Calculated properties

With LAK + defect scattering theory, we obtain for substitutional platinum in columbium in Im$\bar{3}$m a dρ_0/dc (c → 0) of 2.60 μΩ cm per at.%.
With RPBE + defect scattering theory, we obtain for interstitial silicon in pentatitanium trisilicide in P6$_{3}$/mcm (remark: not checked against measurements; only the initial slope, as a whole at.% may add far less) a Δρ$_{0}$,avg/c in the dilute limit of 46.6 μΩ cm per at.%.